Formula  Space group  Theory  Remark  Bulk modulus [GPa]  observed
Ni₅Pt₄  I4/mmm, #139  EAM (force field)  -  205  -
B₂Ta₂W  P4/mbm, #127  DFT-PBEsol  -  307  -
GeHf₃SiTa  Aem2, #39  DFT-PBEsol  -  163  -
C₆N₆Na₂Pt  P-31m, #162  DFT-PBEsol  -  20  -
Se  Pm-3m, #221  DFT-r2SCAN  -  78  Se (P3121): bulk modulus = 7.9 GPa (298 K, isothermal, crystalline)
Cl₅Cs₂OW  I4mm, #107  PET-MAD-S 1.6 (machine-learned potential)  -  11  -
Cu₂Ir₂OS₅  P1, #1  SevenNet-l3i5 (machine-learned potential)  -  76  -
Al₄Cu  R-3m, #166  DFT-PBEsol  -  95  -
IrSiTe  P21/c  PET-OMat-S (machine-learned potential)  -  131  -
As₂BaHfO₈  C2/m, #12  MACE-MPA-0 (machine-learned potential)  -  52  -
InPt₈  I4/mmm, #139  SevenNet-0 (machine-learned potential)  -  231  -
Li2TlAsS4  I-42m  PET-MAD-S 1.6 (machine-learned potential)  -  31  -
Cd₃MgSTe₃  P3m1, #156  DFT-PBEsol  -  42  -
S₃Sn₂Te₅W₂  P1, #1  rVV10  -  27  -
BaNi₃  R-3m, #166  DFT-PBEsol  -  81  -
As₂Be₂Ge₂PSb  C2, #5  DFT-PBEsol  -  73  -
Au₂Pt₇  P-31m, #162  EAM (force field)  -  199  -
Bi₄CdHf₄Mg₃  Amm2, #38  PET-OMat-S (machine-learned potential)  -  60  -
At₄CdSn  P2₁/m, #11  r2SCAN+rVV10  -  17  -
Ni₅Sc₄Zn  P4/mmm, #123  PET-OMat-S (machine-learned potential)  -  110  -
Ga₃Pt₅  Pbam, #55  DFT-PBEsol  -  214  -
C₃Ta₂Ti₂  C2/m, #12  PET-OMAD-S (machine-learned potential)  -  215  -
CaGa₆NiPd₃  P-6m2, #187  PET-OMat-S (machine-learned potential)  -  97  -
NiRhSb₂Sr  P4/nmm, #129  MACE-MPA-0 (machine-learned potential)  -  76  -
PtRhTiZn  I-4m2, #119  DFT-PBEsol  -  217  -
Cr2Rh3Pt4  C2/m  SevenNet-0 (machine-learned potential)  not the ground state  223  -
As₂LaPd₂Sr  Imm2, #44  DFT-PBEsol  -  88  -
AuNi₃Sn₃  Cm, #8  PET-OMat-S (machine-learned potential)  -  104  -
Co3Tl2O8  C2/m  PET-OMat-S (machine-learned potential)  -  140  -
VMo6  R-3m  DFT-PBEsol  -  271  -
Bi₆Ca₈Sr  R-3, #148  DFT-PBEsol  -  24  -
FrRbK2BrCl3  Pm  DFT-PBEsol  -  16  -